HSE06 on r2SCAN geometries gives an In atom (bonded to 6 O; 2.85 Å from the defect) at an O vacancy with one H 3.0 Å away (charge +1; as H on metal; the missing O was bonded to 2 In and 2 Ga; the metals nearest to the vacant site are In at 2.2 Å, Ga at 2.4 Å, Ga at 2.4 Å, In at 2.8 Å and Ga at 3.4 Å) in amorphous In-Ga-O with In:Ga = 1:1 (remark: such values missed their lab check, which had only other elements; a learned potential made the glass) a quadrupole coupling C_Q of ¹¹⁵In of -315 MHz. HSE06-D3(BJ) gives the band of the Si-O stretch of O bonded to Hf and Si (mixed with the antisymmetric Hf-O stretch of O bonded to Hf and Si; the lower in wavenumber of 2 such; one mode per cell) at the reacting site after the step (O)2HfCl2* + H2O → (O)2HfCl(OH)* + HCl (earlier: HfCl4 binds at O-H and loses Cl as HCl, then the grafted group loses Cl as HCl to another O-H) on amorphous SiO2 with 4.1 OH per nm² (1.5 nm² cell) (remark: such values missed their lab check in r2SCAN+rVV10; one small patch, and a learned potential made the glass; the product may have lower forms) a harmonic wavenumber of 1035 cm-1. DFT (r2SCAN) predicts that a vacancy of Te next to interstitial H in ZnTe (space group F-43m) (charge +1, C2v symmetry, local vibrational mode: the 2nd highest of 4 found about its light atoms, a bend or wag of H across its bonds to Zn and Zn) has a harmonic wavenumber of 731 cm-1, a harmonic wavenumber (64-site cell, one k-point) of 739 cm-1 and a harmonic wavenumber (D in place of the defect's H) of 521 cm-1. BEEF-vdW on rev-vdW-DF2 geometries predicts that an ordered monolayer of the thiol C12H10S (R-SH → RS* + H*, R = biphenyl-4-yl, H* on a surface anion) on clean (101) facet of anatase-phase TiO<sub>2</sub> (5.17 × 10¹⁴ molecules/cm², 2 per cell) (remark: this kind of calculation missed its lab check; such changes were mostly too negative; protons moved, so the layer isn't quite the equation's product) has a change in work function on coating (the step in the vacuum level, with no band bending) of -1.25 eV. rev-vdW-DF2 predicts that the conversion of SiH<sub>3</sub>N(C(CH<sub>3</sub>)(NCH(CH<sub>3</sub>)<sub>2</sub>))(CH(CH<sub>3</sub>)<sub>2</sub>) adsorbed on Cu(111) into surface-bound SiH<sub>2</sub>N(C(CH<sub>3</sub>)(NCH(CH<sub>3</sub>)<sub>2</sub>))(CH(CH<sub>3</sub>)<sub>2</sub>) and one hydrogen adatom has a Si-H distance in the transition state (breaking bond) of 1.93 Å, a magnitude of the transition state's imaginary frequency (rigid slab) of 555 cm-1, a net Bader charge on the adsorbate in the transition state of -0.13 e and a zero-point correction to the forward barrier of -0.07 eV. r2SCAN molecular dynamics predicts that the N PKA in Si<sub>3</sub>N<sub>4</sub> (beta-Si<sub>3</sub>N<sub>4</sub>, struck atom on a threefold rotation axis, 3 bonds to Si, box of 182 atoms at 0 K, initial kinetic energy 46.9 eV directed at approx. 3° to [10-10], 6° from the vector to a bonded atom, Si atom 1.7 Å ahead and 0.2 Å off the recoil line, single simulation) has a kinetic energy of the struck atom (at 2.66 fs) of 27.79 eV, a kinetic energy of the struck atom (at 3.6 fs) of 10.38 eV, a kinetic energy of the struck atom (at 5.36 fs) of 3.35 eV, a kinetic energy of the struck atom (at 8.2 fs) of 10.08 eV, a kinetic energy of the struck atom (at 12.1 fs) of 8.81 eV and a kinetic energy of the struck atom (at 17.09 fs) of 5.99 eV. LC-ωPBE-D3(BJ)/SMD//B3LYP-D4 with no outer waters predicts that the reaction [Hg(NO<sub>3</sub>)(H<sub>2</sub>O)<sub>5</sub>]⁺ + NO<sub>3</sub>⁻ ⇌ [Hg(NO<sub>3</sub>)<sub>2</sub>(H<sub>2</sub>O)<sub>4</sub>] + H<sub>2</sub>O in water (ligand, in any protonation state: nitrate) (remark: the same calculation in ωB97M-V/SMD missed its lab check; the method's mean absolute error on like measurements is 10.4 log units) has a log10 of the binding constant at 25 °C of 0.0. DFT (r2SCAN) gives an In atom (bonded to 6 O; 2.66 Å from the defect) at interstitial H (charge +1; as a hydroxyl; nearest metals Ga at 2.6 Å, In at 2.7 Å, In at 2.7 Å, Zn at 3.2 Å and Ga at 3.2 Å) in amorphous indium gallium zinc oxide with an atomic ratio of In:Ga:Zn = 2:3:1 (remark: such values missed their lab check, which had only other elements; a learned potential made the glass; includes a lasting rearrangement of the glass) a quadrupole coupling C_Q of ¹¹⁵In of 119 MHz and a field-gradient asymmetry η of 0.33. rev-vdW-DF2 on r2SCAN+rVV10 geometries predicts that the reaction Se-Se + HCl → Se-Cl + H-Se of one molecule with one Se-Se bond in As<sub>2</sub>Se<sub>3</sub> in the amorphous state (at one 2.35 Å bond picked for a low transition state and for a low product, with the attacked Se bonded to 1 Se and 1 As, and the leaving Se to 1 Se and 1 As at an angle of 92° to the bond) (remark: barely checked against measurements; a learned potential made the glass; probably about 0.2 eV too low, to judge by coupled cluster on molecules; the highest of 2 saddles) has a transition-state energy (relative to the free gas and the empty glass) of 0.43 eV and an activation barrier (from the molecule's lowest state beside the bond) of 0.38 eV. DFT (r2SCAN) predicts that Bi migration by the vacancy mechanism in Pd2Si (space group P-62m) (on Pd's site, paired with a vacancy of Pd) (remark: not checked against measurements; activation energies built on it missed their lab check) has a migration barrier (within the (001) plane) of 1.32 eV, a upper bound on the migration barrier (in all three dimensions) of 2.63 eV and a top of the highest hop in which the guest moves (above the lowest guest-vacancy pair) of 1.32 eV. CCSD(T)//ωB97X-D3(BJ) predicts that the gas-phase dissociative ionization e⁻ + Si(OH)2(OEt)2 → Si(OH)(OEt)2 + OH⁺ + 2 e⁻ (remark: not checked against measurements) has a thermochemical threshold energy at 0 K of 18.87 eV. r2SCAN on r2SCAN+rVV10 geometries predicts that a Cl atom (bonded to B; accepting an H bond from O) of intact adsorbed BCl3 on hydroxylated (-111) face of monoclinic-phase ZrO<sub>2</sub> bearing 4.5 bridging OH groups per square nanometer (adsorbed at an areal density of 0.75/nm²) (remark: a bond of the surface opens) has a Bader charge of Cl (ground state) of -0.71 e, a Bader charge of Cl (with the core hole, counting its charge) of 0.02 e and an adsorbate's gain of Bader electrons with the core hole (which overstates the charge transfer) of 0.17.